{"compound": "Cd4OS3", "space_group": "P-43m, #215", "method": "HSE06", "ΔE_f [eV per atom]": -0.79}